Computed values

Within PBE, C₂SiTi in P3m1 is found to have an enthalpy of formation of -0.18 eV/atom.

When Mg0.5Zn0.5O (alloy) is measured, the band gap is 4.5 eV (film). Within PBEsol, ordered Mg₀.₅Zn₀.₅O in P3m1 (P3m1 ordered phase, 33% dissimilar pairs) is found to have a calculated VBM–CBM gap of 1.57 eV.

ordered InP₀.₅As₀.₅ in F-43m was studied in MACE-MPA-0 (machine-learned potential), where its enthalpy of formation equals -0.23 eV/atom.

Li₅N₂ScTe in P4/mmm was studied in LDA, where its C44 equals 20.61 GPa.

Within PBEsol, O₅V₂ in I4/mmm is found to have a near-Fermi-level density of states (DOS, window half-width ≈ 0.2 eV) of 0.305 states/eV per atom.

W2MoO9 in Cmmm (+2% uniaxial strain along [100]) was studied in PBE, where its longest Mo bond length in the first coordination shell equals 1.916 Å and its avg. transverse strain ε_T equals -0.269 %.

Experiment gives BC2N (phase not stated) a band gap of 2.0 eV. BC2N in Pmm2 was studied in GW (G0W0 from PBE), where its calculated VBM–CBM gap equals 2.96 eV.

ordered AlP₀.₅Sb₀.₅ in P-4m2 was studied in PBE, where its polycrystalline shear modulus in the Voigt-Reuss-Hill approximation equals 36.20 GPa, its Young's modulus E in the Hill approximation equals 91.14 GPa, its C11 equals 119.0 GPa, its C12 equals 24.58 GPa and its C13 equals 45.78 GPa.

Ru₂TaTi in Fm-3m was studied in r2SCAN, where its wavenumber of the lowest-lying optical phonon at the Brillouin zone centre (negative if imaginary) equals 165.5 1/cm.

Pt4Pd2Si3 in Amm2 (+1.12% shear strain between [010] and [100]) was studied in PET-MAD-S 1.6 (machine-learned potential), where its strain energy per atom equals 0.326 meV/atom and its stress in shear equals 0.647 GPa.

Ge₂SbScTe₅ in P3m1 (uniaxially strained by -1% along [11-20]) was studied in PBE+D2, where its calculated VBM–CBM gap equals 0.35 eV.

S₂Se₂TiW in P3m1 was studied in vdW-DF-cx, where its near-Fermi-level density of states (DOS, window half-width ≈ 0.2 eV) equals 0.316 states/eV per atom.

Within PBEsol, B₃In₃Sc in R3m (+1.5% (0001) biaxial strain) is found to have a unit cell dimension a of 8.760 Å, a lattice parameter c of 6.532 Å, a crystal density of 4.841 g/cm3, a mean nearest-neighbour distance of 2.031 Å, a shortest bond length from In to its first coordination sphere of 2.253 Å and a longest In bond length in the first coordination shell of 2.450 Å.

Within HSE06, a 2D form of GeS is found to have a calculated min. direct gap of 2.646 eV.

Within PBE, ordered Mg₂Ge₀.₅Sn₀.₅O₄ in P3m1 is found to have a calculated VBM–CBM gap of 2.71 eV.

Within GFN1-xTB (tight binding), ordered AlP₀.₂₅As₀.₇₅ in P3m1 is found to have a volume of 21.5 A^3/atom.

Within HSE06@PBE, a 2D form of SSeSn (+0.75% in-plane uniaxial strain perpendicular to the shortest lattice vector) (remark: doubtful) is found to have an electron affinity (EA) of 5.27 eV.

Within revTPSS, S₂Sn in Fd-3m (uniaxially strained by +1% along [110]) is found to have a volume of 23.6 A^3/atom.

A 2D form of Sb₂SeTe₂ (+1.5% equibiaxial in-plane strain) was studied in PBE+D3(BJ) (remark: doubtful), where its E_vac − E_VBM equals 5.00 eV.

Within MACE-MPA-0+D3(BJ) (machine-learned potential), As₂Ga₃Sb in Imm2 is found to have a volume of 24.6 A^3/atom.

ordered RuGe₀.₂₅Si₀.₇₅ in R3 ((0001) in-plane biaxial strain of +3%, no out-of-plane cell relaxation) was studied in HSE06 (remark: doubtful), where its calculated min. direct gap equals 0.708 eV.

NaO₂STa in P4/mmm ((110) in-plane biaxial strain of +2%, no out-of-plane cell relaxation) was studied in LDA, where its mean nearest-neighbour distance equals 2.233 Å, its shortest bond length from Na to its first coordination sphere equals 2.756 Å and its longest Na bond length in the first coordination shell equals 2.811 Å.

B2 RuZr in Pm-3m (P = 20 GPa) was studied in RPBE, where its near-Fermi-level density of states (DOS, window half-width ≈ 0.2 eV) equals 0.293 states/eV per atom and its average v_F equals 6.781 10⁵ m/s.

O₆Si₂Ti in C2 was studied in PBE, where its m_h* (harmonic average over directions) equals 2.671 m_e.